Computed values

| compound | symmetry | case | functional | remark | result | experimental value |
|---|---|---|---|---|---|---|
| GaS | P63mc | - | PET-OMAD-S (machine-learned potential) | doubtful: it includes the strain energy of another functional's geometry | ΔE_f -0.7 eV atom⁻¹ | GaS (P63/mmc): formation enthalpy = -50 kcal/mol, or -1.08 eV/atom (298 K) |
| PdTe2 | P-3m1 | +1.6% biaxial strain in the (0001) plane | DFT (PBEsol) | - | density of states within about 0.2 eV of the Fermi energy 0.473 states/eV per atom; mean carrier speed at the Fermi energy 6.868 10⁵ m/s; energy relative to the unstrained structure 4.746 meV/atom; average in-plane stress (tensile positive) 1.970 GPa | - |
| Mn2PtPdNi4 intermetallic | Pmmm | - | MACE-MPA-0 (machine-learned potential) | - | average volume per atom 13 Å³/atom | - |
| TiVO4 (titanium vanadium oxide) | Cmmm | - | LDA+U | - | total magnetic moment per atom 0.2 μB per atom | - |
| PdSe | F-43m | - | DFT (r2SCAN) | - | density ρ 6.828 g/cm^3; average distance from each atom to its closest neighbor 2.446 Å; cell length a 5.650 Å; shortest interatomic distance involving Pd 2.446 Å | PdSe (P42/m): density = 7.8 g/cm³ |
| InS | - | sheet | PET-OMat-S (machine-learned potential) | without LO-TO splitting | highest-frequency Γ mode without LO–TO splitting 274 1/cm | - |
| ThPd intermetallic | Pnma | - | DFT (r2SCAN) | - | density of states within about 0.2 eV of the Fermi energy 0.823 states/eV per atom | - |
| Cd4HgSe2Te3 | Imm2 | - | PET-OMAD-S (machine-learned potential) | without LO-TO splitting | highest-frequency Γ mode without LO–TO splitting 174 1/cm | - |